Q: What does r2SCAN give for a Se-on-O substitution (site 1 of 3) in Zn2MnO3 [Cc] (1 in 18)?
A: The total spin magnetic moment of the cell is 0.000 Bohr magnetons and the maximum spin magnetic moment on a single atom is 4.159 Bohr magnetons.

Task: estimate the rev-vdW-DF2 result for the (010) surface of ScMoB2 [Amm2] (8.1 Å film) (remark: doubtful: it includes the strain energy of another functional's geometry).
Answer: specific surface energy 3.35 J m⁻²

Q: What does HSE06 give for CuV3 [Cmmm] (remark: doubtful: it includes the strain energy of another functional's geometry)?
A: The enthalpy of formation is 0.01 eV per atom.

Q: What does PBEsol+D3(BJ) give for CdMgS2 [Cm] (remark: doubtful: it includes the strain energy of another functional's geometry)?
A: The enthalpy of formation is -1.08 eV per atom.

Q: What does PBEsol give for a neutral Sc monovacancy (site 2 of 2) in ZrHf3Sc4N8 [R-3m] (32-atom cell)?
A: The density of states N(E) averaged over approximately EF ± 0.4 eV is 0.186 states/eV per atom.

Task: estimate the r2SCAN result for Sn4Ge11Si [P3m1].
Answer: density of states N(E) averaged over approximately EF ± 0.4 eV 0.128 states/eV per atom

Q: What does PBEsol give for the (010) Mo2W3V3 surface [Immm] (10.9 Å film)?
A: The theoretical bandgap energy is 0.00 eV.

Task: estimate the r2SCAN result for MgBaAsH [P4/nmm].
Answer: electron effective mass m* 0.59 mₑ

Q: What does HSE06 give for Ca2SrTe3 [Immm]?
A: The theoretical min. direct gap is 3.076 eV.

Q: What does PBEsol give for Nb2TiGe6 [C222]?
A: The compression modulus is 150 GPa.

Q: What does PBEsol give for wolframite-type NbGaO4?
A: The Debye temperature from elastic constants is 554.8 K.

Q: What does HSE06 give for SiP [Pnnm]?
A: The median photon energy of the optical transitions is 5.070 eV.